Computed values

molybdenum disulphide, S knock-on, 2H polytype, bonded to 3 Mo, 150-atom cell at 0 K, at r2SCAN+rVV10's lattice, kicked along [-0.18 -0.82 1 0.12], 50° from pointing at a bonded neighbour, on a line that passes 0.8 Å from the Mo atom 3.9 Å ahead, one trajectory after a recoil of 24.8 eV by RPBE on r²SCAN geometries (remark: not checked against measurements) => total formation energy of the relaxed residual defects 5.85 eV
amorphous 2:1:3 indium-gallium-zinc oxide, O atom (bonded to 4 Zn; 3.69 Å from the defect) at interstitial H (charge -1; as a hydroxyl; nearest metals Zn at 2.5 Å, Zn at 2.6 Å, Zn at 2.6 Å, Ga at 2.7 Å and In at 2.7 Å) by r2SCAN (remark: such values missed their lab check; a learned potential made the glass; it may ionize in a larger cell; metals trap two of the electrons, and in HSE06 such forms are almost never as stable as charge +1) => oxygen-17 quadrupolar coupling C_Q -2.23 MHz, quadrupolar asymmetry parameter ηQ 0.31
corundum (aluminum oxide), Ni interstitial (Ni_i), charge +2, spin 1, about S6 symmetry by r²SCAN on HSE06 geometries => total net spin on aluminum atoms 0.00 electrons, total net spin on nickel atoms 1.56 electrons, total net spin on oxygen atoms 0.44 electrons
polar orthorhombic (Pca21) HfO2 with Sc on 6.25% of the cation sites and compensating vacancies on 1.56% of the O sites, clamped to the polar phase's (111) plane at 0% biaxial strain, in its own lowest orientation, one quasi-random Hf30Sc2O63 cell by LDA (remark: not checked against measurements) => total energy difference with respect to the Pca2_1 ferroelectric film -0.2 meV per formula unit
reaction Mo((CH3)3CN)2(N(CH3)2)* → Mo((CH3)3CN)(N(CH3)2)* + (CH3)3CN* on Mo/Si-terminated tetragonal MoSi2(110) by rev-vdW-DF2 (remark: the saddle has no imaginary mode on a rigid slab) => Mo-N bond length in the transition state (breaking bond) 2.86 Å, transition-state net Bader charge of the adsorbate -1.69 e, change in forward activation energy on including zero-point energy -0.03 eV
amorphous 10:1:1 indium-gallium-zinc oxide, In atom (bonded to 6 O at 2.13 to 2.23 Å), defect-free, quenched sample 6 by LAK on r²SCAN geometries (remark: such values missed their lab check, which had only other elements; a learned potential made the glass; the sign means little, as η is near 1) => ¹¹⁵In NQCC (C_Q) 89 MHz
amorphous In-Zn oxide (In:Zn = 1:2), In atom (bonded to 5 O; to 4 O without the defect; 3.26 Å from the defect) at an O vacancy (charge +2; the missing O was bonded to 1 In and 3 Zn; nearest metals Zn at 1.8 Å, In at 2.5 Å, Zn at 2.5 Å, Zn at 2.6 Å and In at 3.3 Å) by r2SCAN (remark: not checked against measurements; a learned potential made the glass; includes a lasting rearrangement of the glass; without the cell's charged background, about 0.2 eV higher per unit of positive charge; with the core hole its sign may differ) => initial-state In 1s binding energy relative to the average for indium in the defect-free film 0.14 eV, change in the atom's initial-state In 1s binding energy on introducing the defect -0.01 eV
a-SiO2/a-InGaZnO4 stack (model 2), Zn atom (bonded to 4 O at 1.84 to 2.14 Å; 3.5 Å from the defect's centre; 1.6 Å into the amorphous InGaZnO4 from the interface) at an O vacancy with added H (charge +1; 0.1 Å into the amorphous SiO2 from the interface) in a stack by r²SCAN ΔSCF on HSE06 geometries (remark: atoms' shifts narrowly missed their lab check; one small model of the interface; includes a wider rearrangement of the stack) => zinc 2p binding energy minus its average over the interior of the amorphous InGaZnO4 lacking the defect 0.81 eV
bromellite (beryllia), Re at the Be position (Re_Be) by r2SCAN (remark: the spin is unsure) => unpaired-spin count for q = -3 2, unpaired-spin count for q = -4 1, unpaired-spin count for q = -5 0.0, local magnetic moment on the Re atom in charge state +4, within its PAW sphere 0.78 μB, local magnetic moment on the Re atom in charge state +3, within its PAW sphere 1.60 μB, local magnetic moment on the Re atom in charge state +2, within its PAW sphere 0.83 μB
amorphous In-Zn oxide (In:Zn = 5:1), H atom (neighbours In at 1.77 Å (which has 5 O), Zn at 1.85 Å (4 O); nearest O at 2.27 and 2.48 Å) at interstitial H (charge -1; as H on metal; nearest metals In at 1.8 Å, Zn at 1.9 Å, In at 2.8 Å, Zn at 2.9 Å and In at 2.9 Å) by LAK on r²SCAN geometries (remark: such values missed their lab check, which had only other elements; a learned potential made the glass; usually not the lowest form at this charge) => ²H NMR quadrupolar coupling parameter C_Q 0.075 MHz, quadrupolar asymmetry parameter ηQ 0.04
gaseous dmp, name: 3-dimethylaminopropyl radical by binary-encounter-Bethe (BEB) theory on G0W0 levels//ωB97X-D3(BJ) (remark: not checked against measurements) => electron energy at the ionization cross section maximum 73 eV
Ge/Si(001)-2×1 with its top layer made of Ge and nothing else adsorbed, reaction SnH2* → SnH* + H* (decomposition of an adsorbed fragment; the group's H moves to a surface Ge atom that is two bonds from its site) bridging the two atoms of one dimer (Ge and Ge), 2.36 nm² cell by rev-vdW-DF2//r²SCAN+rVV10 (remark: not checked against measurements) => total-energy change on reaction -0.57 eV
unfunctionalized AlN(10-10), ordered monolayer of the thiol C11H24S (R-SH → RS* + H*, R = undecyl, H* on a surface anion) by BEEF-vdW on rev-vdW-DF2 geometries (remark: not checked against measurements; a small difference, which magnifies errors) => reaction energy per additional molecule as coverage goes from 2.59 to 3.24 nm⁻² (negative if favourable) -4.3 eV, reaction energy per additional molecule as coverage goes from 3.24 to 4.32 nm⁻² (negative if favourable) -2.7 eV
reaction CuCl* + H* → Cu* + HCl* on Al/Cu-terminated θ-CuAl2(101) by r²SCAN+rVV10//rev-vdW-DF2 (remark: the same calculation in rev-vdW-DF2 missed its lab check; the saddle is only one stage's, and another may be higher; DFT didn't follow the whole path) => ETS − EIS, with the reactants adsorbed separately as the initial state 1.81 eV
rutile (titania), Pd at the Ti position (Pd_Ti), net spin 0 μB at charge 0 and 1 μB at charge -1 by HSE06 (remark: depends on the cell's size; such values missed their lab check) => Franck–Condon shift dFC in charge state 0, from the geometry of charge state -1 1.00 eV, dimensionless Huang–Rhys coupling constant S for the defect relaxing in charge state 0 from its charge -1 geometry 20, effective mode energy in charge state 0, one-dimensional 0/-1 configuration coordinate 44 meV, Franck–Condon shift dFC in charge state -1, from the geometry of charge state 0 0.95 eV, dimensionless Huang–Rhys coupling constant S for the defect relaxing in charge state -1 from its charge 0 geometry 19, effective mode energy in charge state -1, one-dimensional 0/-1 configuration coordinate 43 meV
NbAs [I41md], free-standing 2.95 nm thick (001) film, 20 atomic layers, unlike faces with the top one Nb-terminated, with 8.3 O atoms/nm² adsorbed in an ordered layer on the top face, 300 K, current along the less conductive in-plane <100> axis by PBEsol on rescaled r²SCAN geometries (remark: not checked against measurements) => ballistic electrical conductance per unit transverse length 6.64 G₀/nm, specific ballistic conductance Gb/A 0.176 ×10¹⁵ S/m², per-area ballistic conductance ratio (G/A)/(G/A)_bulk 3.24, ratio of electrical conductivity to that of the bulk for a common constant relaxation time 2.76, ballistic conductance normalized to the clean-film value in the same crystallographic direction 0.747
aminated monoclinic HfO2(001) with surface densities of 3.8 bridging NH2/nm² and 3.8 bridging OH/nm², band of the wag of NH2 bonded to two Hf (mixed with the twist of NH2 bonded to two Hf; 2 modes per cell) at the reacting site before the step N-H* + MoO2Cl2 → N-MoO2Cl* + HCl, 1.1 nm² cell by r²SCAN+rVV10 => relative contribution of the named vibration to the band 73 %
α-cristobalite SiO2(101) with a single-silanol density of 4.9 nm⁻², band of the O-H stretch of weakly hydrogen-bonded OH bonded to Si (the lower in wavenumber of 2 such; one mode per cell) at the reacting site before the step O-SiMe3* + SiCl4 → O-SiCl3* + SiMe3Cl (earlier: SiMe3(NMe2) binds at O-H and loses NMe2 as HNMe2), 1.6 nm² cell by HSE06-D3(BJ) => mean bond distance of the stretching bonds 0.963 Å
sinoite (disilicon dinitride oxide), Mn at the Si position (Mn_Si), net spin 4 μB at charge -1 and 5 μB at charge -2 by HISS (remark: such values missed their lab check) => emission bandwidth at 0 K for electron capture by a center of charge -1 0.62 eV, spectral width of the emission at T = 0 K (h⁺ capture, initial q = -2) 0.60 eV
4H-SiC(1-100)/SiO2 interface structure, Si dangling bond (backed by three C) (charge +1; 0.6 Å into the 4H-SiC from the interface; nearest its centre are Si at 0.0 Å, O at 1.8 Å and C at 1.8 Å) in a stack by PBEsol on HSE06 geometries (remark: atoms' shifts narrowly missed their lab check; one small model of the interface) => defect-induced initial-state ΔEB(Si 2p) for one atom at a distance of 0.0 Å from the defect center 1.90 eV, defect-induced initial-state ΔEB(O 1s) for one atom at a distance of 1.8 Å from the defect center 2.81 eV, defect-induced C 1s core-level binding energy shift (initial-state approximation, mean of 2 atoms at 1.8 Å from the defect centre, lower-valued of 2 groups there) 0.88 eV, defect-induced initial-state C 1s binding-energy shift for one atom 1.8 Å from the defect center (higher-valued of 2 site types at that distance) 0.97 eV, initial-state ΔBE(Si 2p) due to the defect (avg. of 2 atoms, 2.8 Å from defect center) 0.64 eV, defect-induced initial-state ΔEB(Si 2p) for one atom at a distance of 3.0 Å from the defect center 0.60 eV
tetragonal STO [I4/mcm, #140], Zn at the Ti position (Zn_Ti), charge -1, spin 1/2, about C1 symmetry, nucleus: Zn with 6 O at 2.04 to 2.15 Å, part of the defect, 2.15 Å from the atom with the most spin by HSE06 (remark: this charge is never the stable one; some of the distortion may be the host's own; the isotropic part lacks core polarization) => ⁶⁷Zn isotropic hyperfine interaction A_iso -9.43 MHz, axial component (A∥ − A_iso)/2 of the ⁶⁷Zn hyperfine tensor 2.82 MHz
gas-phase protolytic ligand exchange between Ta(CH3)3Cl2 and CH3C(O)OH forming Ta(CH3C(O)O)(CH3)3Cl and HCl by ωB97X-D3(BJ) => distance between the newly bonded Ta and O atoms in the first product 2.20 Å, Mayer bond order (MBO) of the newly formed Ta–O bond in the first product 1.08, partial atomic charge (Hirshfeld) on Ta in product 1 0.70 e, new H–Cl bond length in the second product 1.28 Å, Mayer bond order (MBO) of the newly formed H–Cl bond in the second product 0.99
reaction Pt(acac)2(g) + 16 N2O(g) → Pt(s) + 10 CO2(g) + 7 H2(g) + 16 N2(g), acac: acetylacetonate by CCSD(T) with measured sublimation enthalpies => heat of reaction at 298 K (ΔH) -48.67 eV
AlN constrained to the flat-layered hexagonal structure and containing 6.25% Mg on a cation basis plus compensating V_N on 2.08% of the N sublattice, stress-free, one quasi-random Al45Mg3N47 cell by HSE06 on r²SCAN+rVV10 geometries (remark: not checked against measurements) => valence band edge relative to the wurtzite VBM, with levels aligned at the anions 0.94 eV, CBM offset from the wurtzite phase with alignment at the anions 0.45 eV